1. reactant complex of the gas-phase addition W((CH3)3CN)2(N(CH3)2)2 + SiH2Cl2 → W(SiH2ClNC(CH3)3)((CH3)3CN)(N(CH3)2)2Cl, singlet: PBE0-D3(BJ)//ωB97X-D3(BJ) (remark: not checked against measurements) relative enthalpy at 298 K (vs. separated reactants) -23.3 kJ mol⁻¹
2. interstitial H at the metastable form of the coincidence interface of Si-terminated NiSi2(111) with N-terminated TiN(111), one solute atom per 0.88 nm², matched at 7:12 surface cells, rotated by 10.9°, TiN strained by -2.8% and -2.8%: r²SCAN (remark: not checked against measurements; an idealized interface, with no sites tried inside the TiN; the clean interface may be only metastable; the fracture surfaces are metastable; the conductor would break within itself first) energy to move a solute from an interstitial site in bulk NiSi$_2$ to the NiSi$_2$ fracture surface (negative if bound) -2.51 eV
3. zincblende SiC, Na$_{C}$, charge +2, 1 unpaired electron, Na relaxed off the site, no free-carrier scattering, 1e20 defects/cm³, 300 K, relaxation-time approximation: r²SCAN + T-matrix and Boltzmann transport (remark: this method missed its lab check on dopants that give free carriers; the defect's scattering is probably a little low; leaves out scattering by the defect's spin or reorientation; rough, as an atom is too loosely held to be harmonic) phonon frequency at 50% cumulative lattice thermal conductivity 3.0 THz, phonon MFP at 50% thermal conductivity accumulation 410 nm
4. CC(O)CHC(CF$_2$)O* → CCCHC(CF$_2$)O* + O* on Al/Cu-terminated θ-CuAl$_2$(101): harmonic transition-state theory on rev-vdW-DF2 (remark: this method missed its lab check on barriers) log₁₀ of the forward rate constant k$_f$ (s⁻¹) at 200 °C 5.4, log₁₀ of the forward rate constant k$_f$ (s⁻¹) at 300 °C 6.9, log₁₀ of the forward rate constant k$_f$ (s⁻¹) at 400 °C 7.9, lg(k$_{rev}$/s⁻¹) at 300 °C, site-normalised, unit coverages -3.2
5. zincblende BN, H$_{i}$-S$_{N}$ pair, charge +1, spin 1/2, about Cs symmetry, nucleus: N with 4 B at 1.52 to 1.58 Å, 3.92 Å from the atom with the most spin: r²SCAN on HSE06 geometries (remark: this charge is never the stable one) ¹⁴N nuclear quadrupole coupling constant -0.53 MHz, Voronoi spin population of the atom 0.014 electrons
6. near-interface Si dangling bond backed by three C, Al$_2$O$_3$ on 4H-SiC(0001), 0.9 Å into the 4H-SiC from interface 1, the Si face, (0001), of 4H-SiC against Al2O3, total charge 0, reaction: Si-H → bare Si + H on a nearby anion: RPBE + transition-state theory with a kT/h prefactor (remark: one path at one site in one model; the same calculation in HSE06 missed its lab check) log10 of the ZPE-corrected forward rate constant in s⁻¹ at 125 °C -14.3, log10 of the ZPE-corrected forward rate constant in s⁻¹ at 400 °C -3.0
7. a single Sb adatom on Zn(0001): transition-state theory on PBEsol with r²SCAN+rVV10's prefactor (remark: the same calculation in r2SCAN+rVV10 missed its lab check on barriers) k$_{hop}$ per path along the easiest direction (T = 25 °C) 2.2e+10 s⁻¹, k$_{hop}$ per path along the easiest direction (T = 100 °C) 5.4e+10 s⁻¹
8. the reaction MoO2Br2* → MoO2Br* + Br* on Si-terminated Mo3Si(110) precovered with 3.7 N(CH3)2 per nm², 1.35 nm² cell: harmonic transition-state theory on rev-vdW-DF2 (remark: this method missed its lab check on clean surfaces' barriers; the barrier may be too high, as the path starts above the reactants' lowest state; the layer rearranges into a higher form than its reference, and a lower one may exist; the search may have missed a lower arrangement of the layer; may be too fast, as any rise to the separated fragments isn't counted) log10 of the reactive sticking coefficient at 300 °C, neglecting site blocking by the layer 0.0
9. reactant complex of the gas-phase abstraction Rh(MeCp)(chd) + Br → Rh(cyclo[CH2CHCHCHCHCH])(MeCp) + HBr, doublet; chd: 1,3-cyclohexadiene: ωB97M-V//ωB97X-D3(BJ) (remark: not checked against measurements) relative enthalpy at 298 K (vs. separated reactants) -131.1 kJ mol⁻¹
10. initially bare Ag(111), after adsorbing 6.9 F per nm², reaction 1/2 F2(g) → F(surface), 0.86 nm² cell: r²SCAN+rVV10 (remark: this method missed its lab check) mean differential reaction energy over the range from zero to this coverage -2.75 eV, mean energy change of the reaction on going from 4.6 nm⁻² to this coverage -2.49 eV
11. monoclinic-phase WO$_3$(001) with no adsorbates, reaction TiCl4 → TiCl3* + Cl* (dissociative adsorption), 1.08 nm² cell: transition-state theory on rev-vdW-DF2//r²SCAN+rVV10 (remark: r2SCAN+rVV10 missed its lab check on barriers) log k (base 10, s⁻¹) referenced to the adsorbed state, T = 400 °C 9.5
12. pristine W(110), band of the bend of CH bonded to two C and three W (mixed with the C-C stretch of CH bonded to two C and two W; bend of CH bonded to two C and W; the 2nd highest in wavenumber of 3 such; one mode per cell) at the reacting site after the step RuCp2 → Ru(C5H5)* + C5H5*, 1.1 nm² cell: r²SCAN+rVV10 (remark: such values missed their lab check in r2SCAN+rVV10; the product may have lower forms) harmonic frequency 925 cm⁻¹
13. HfZrO$_4$ (Pc, no. 7), Au$_{Hf}$, polar orthorhombic phase, Hf and Zr in alternate (001) planes, charge 0, spin 1/2, about C1 symmetry, nucleus: Au with 5 O at 2.00 to 2.20 Å, part of the defect, 2.2 Å from the atom with the most spin: DD-PBE0 on HSE06 geometries (remark: transition-metal guests' couplings missed their lab check; the orbital term is left out, and may be large) isotropic hyperfine parameter a for ¹⁹⁷Au 23.6 MHz, dipolar part T of the ¹⁹⁷Au hyperfine coupling (A∥ = a$_{iso}$ + 2T) 15.9 MHz
14. Mn_Co at the Σ3 (112)[1$\bar{1}$0] STGB in fluorite-structured CoSi$_2$, substituting for Co 2.2 Å from the boundary plane, one solute atom per 1.04 nm²: r²SCAN (remark: not checked against measurements) solute segregation energy, referenced to a substitutional site in bulk CoSi$_2$ (negative values favour segregation) -0.29 eV
15. step H$_2$O* → OH* + H* on hfac-precovered Rh(211) (1.7 hfac/nm²), 1.78 nm² cell, hfac: hexafluoroacetylacetonate: r²SCAN+rVV10//rev-vdW-DF2 (remark: the same calculation in rev-vdW-DF2 missed its lab check on clean surfaces' barriers; the layer has a lower arrangement that the search missed; counts from the reactant's rearranged layer; the search may have missed a lower arrangement of the layer; any barrier to entering the layer is left out; the slab's lower magnetic state isn't used) apparent activation barrier, referenced to the gas-phase reactant -0.04 eV
16. diamond cubic Si, Ni$_{i}$-Se$_{Si}$ pair, charge +1, spin 1/2, about Cs symmetry, nucleus: Si with 4 Si at 2.35 to 2.36 Å, 5.8 Å from the atom with the most spin, mean of 2 alike: r²SCAN on HSE06 geometries (remark: probably depends on the cell's size) Voronoi spin population of the atom 0.007 electrons
17. SiFN(CH$_3$)$_2$* → N(CH$_3$)$_2$* + SiF* on HfSi(210) (Si-term., b < c < a): rev-vdW-DF2 (remark: the saddle has no imaginary mode on a rigid slab) d(N–Si) at the transition state for the bond being cleaved 3.96 Å, net adsorbate charge at the transition state from Bader analysis -0.82 e, E$_{ZPE}$(TS) − E$_{ZPE}$(IS) -0.08 eV
18. amorphous In-Zn oxide (In:Zn = 1:3), O atom (bonded to 1 In and 3 Zn; 2.41 Å from the defect) at an O vacancy holding two H (charge 0; as two H on metals; the missing O was bonded to 3 In and 1 Zn; nearest metals In at 1.7 Å, Zn at 2.3 Å, In at 2.4 Å, In at 2.7 Å and In at 3.6 Å): r²SCAN (remark: such values missed their lab check; a learned potential made the glass) ¹⁷O quadrupole coupling C_Q (eQV_zz/h) 3.12 MHz, quadrupolar asymmetry 0.49
19. Al2SbAs (P-4m2), Pd on Al's site, an ordered alloy: HSE shortest Pd–As bond length, q = +1 2.43 Å, Pd off-site displacement, q = +1 0.39 Å, shortest Pd–As bond length, q = 0 2.48 Å, Pd off-site displacement, q = 0 0.27 Å, shortest Pd–As bond length, q = -1 2.51 Å, Pd off-site displacement, q = -1 0.09 Å
20. polar orthorhombic (Pca21) HfO$_2$ with Y on 12.5% of the cation sites and W on 6.25% of the cation sites, stress-free, one quasi-random Hf26Y4W2O64 cell, uniform polarization reversal through the tetragonal structure: DFT-LDA (remark: not checked against measurements; probably an upper bound) polarization switching barrier 42.0 meV per formula unit
21. beta-Ga$_2$O$_3$ (C2/m, no. 12), Li$_{Ga}$-Be$_{Ga}$ pair, charge 0, spin 1/2, on the Ga site with 4 O at a mean 1.84 Å and the Ga site with 4 O at a mean 1.84 Å, about C1 symmetry, nucleus: Ga with 4 O at 1.82 to 1.87 Å, 1.87 Å from the atom with the most spin: DD-PBE0 on HSE06 geometries ⁶⁹Ga quadrupole coupling constant -21.1 MHz, Voronoi spin population of the atom -0.004 electrons
22. a-Si:H (10% H, H$_{12}$Si$_{108}$ cell), reaction Si-H + NH3 → Si-NH2 + H2 of one molecule with one Si-H bond, at one 1.51 Å bond picked for a low product, with the attacked Si bonded to 1 H and 3 Si, and the leaving H to 1 Si, with the molecule beside it, before it reacts: r²SCAN+rVV10 (remark: a learned potential made the glass) attacked-Si Bader charge 0.40 e, Bader charge on the leaving H atom -0.63 e, partial charge (Bader) on the molecule's N -1.18 e, Bader charge on the transferred H atom 0.40 e
23. HF$_2$⁻-mediated Si–Ge bond scission in the SiGe model cluster Si(SiH$_3$)$_2$(OH)-GeH$_3$ in water, 3 further explicit waters, etchant at 1 mol/L, associative path: ωB97M-V/C-PCM//B3LYP-D4 (remark: this method missed its lab check; the change with temperature is unreliable; ωB97M-V's barriers for Ge and SiGe are far above those from measured etch rates) decadic logarithm of the Eyring–Polanyi rate per bond in s⁻¹ at 80 °C with etchant at 1 mol dm⁻³ 4.3
24. initially bare Ru(10-10), after adsorbing 8.7 S per nm², 0.92 nm² cell: r²SCAN+rVV10 (remark: r2SCAN+rVV10's magnetism here may be an artefact) avg. Bader partial charge, added S on 3 Ru -0.41 e, mean S-Ru bond length for added sulfur bonded to 3 Ru 2.312 Å